{"formula": "SrBiO(AsO4)", "sg": "P-1, #2", "xc": "DFT (r2SCAN)", "C11 [GPa]": 73.5, "C12 [GPa]": 21.5, "C13 [GPa]": 24.1, "C22 [GPa]": 99.7, "C23 [GPa]": 18.1, "C33 [GPa]": 107}
{"formula": "C16H16CdN6O8", "sg": "P-1, #2", "xc": "r2SCAN+rVV10", "C45 [GPa]": 0.2, "C46 [GPa]": 3.4, "C56 [GPa]": 1.8}
{"formula": "Rh4Zn3Sn", "sg": "R-3m, #166", "xc": "DFT (r2SCAN)", "C11 [GPa]": 318, "C12 [GPa]": 138, "C13 [GPa]": 124, "C33 [GPa]": 322, "C44 [GPa]": 73.7, "C14 [GPa]": -20.0}
{"formula": "BaBiRuO6", "sg": "P312", "xc": "DFT (r2SCAN)", "C11 [GPa]": 175, "C12 [GPa]": 97.5, "C13 [GPa]": 51.4, "C33 [GPa]": 92.6, "C44 [GPa]": 32.3, "C15 [GPa]": -13.8}
{"formula": "La5Ti2O12", "sg": "C2/m, #12", "xc": "DFT (r2SCAN)", "C44 [GPa]": 39.9, "C55 [GPa]": 53.8, "C66 [GPa]": 51.4, "C15 [GPa]": 6.9, "C25 [GPa]": 7.1, "C35 [GPa]": 3.6}
{"formula": "Sc2NiIrGa4", "sg": "Amm2, #38", "xc": "DFT (r2SCAN)", "C11 [GPa]": 157, "C12 [GPa]": 120, "C13 [GPa]": 86.1, "C22 [GPa]": 207, "C23 [GPa]": 86.7, "C33 [GPa]": 199}
{"formula": "BaTb2O4", "sg": "Pnma", "xc": "DFT (r2SCAN)", "C11 [GPa]": 185, "C12 [GPa]": 73.4, "C13 [GPa]": 77.2, "C22 [GPa]": 262, "C23 [GPa]": 89.4, "C33 [GPa]": 204}
{"formula": "NaV2O5", "sg": "Pmn21, #31", "xc": "r2SCAN+U", "C11 [GPa]": 184, "C12 [GPa]": 31.9, "C13 [GPa]": 91.7, "C22 [GPa]": 38.8, "C23 [GPa]": 20.8, "C33 [GPa]": 181}
{"formula": "La2IrGe", "sg": "P21/m, #11", "xc": "DFT (r2SCAN)", "C46 [GPa]": -4.9}
{"formula": "Cs8Au3Br4", "sg": "C2/m, #12", "xc": "r2SCAN+rVV10", "C11 [GPa]": 26.5, "C12 [GPa]": 2.8, "C13 [GPa]": 3.1, "C22 [GPa]": 26.2, "C23 [GPa]": 3.5, "C33 [GPa]": 25.6}
{"formula": "La6SbAs2Te3", "sg": "C2/m, #12", "xc": "r2SCAN+rVV10", "C46 [GPa]": -10.6}
{"formula": "Dy2ReC2", "sg": "Pnma, #62", "xc": "DFT (r2SCAN)", "C44 [GPa]": 55.1, "C55 [GPa]": 94.2, "C66 [GPa]": 70.7}
{"formula": "CuTaO3F", "sg": "P-1", "xc": "DFT (r2SCAN)", "C45 [GPa]": -15.4, "C46 [GPa]": -0.4, "C56 [GPa]": -1.7}
{"formula": "Ti6TaAl5", "sg": "Cmmm, #65", "xc": "DFT (r2SCAN)", "C44 [GPa]": 97.2, "C55 [GPa]": 106, "C66 [GPa]": 10.7}
{"formula": "Ba4Ir3O10", "sg": "Cmce, #64", "xc": "DFT (r2SCAN)", "C44 [GPa]": 48.2, "C55 [GPa]": 48.9, "C66 [GPa]": 40.1}
{"formula": "Li2CoW2O8", "sg": "P-1, #2", "xc": "r2SCAN+U", "C24 [GPa]": 8.7, "C25 [GPa]": 11.3, "C26 [GPa]": 4.8, "C34 [GPa]": 5.4, "C35 [GPa]": 8.0, "C36 [GPa]": 7.2}